ScTi9N9 [P-1], (103) surface; r²SCAN; work function 2.75 eV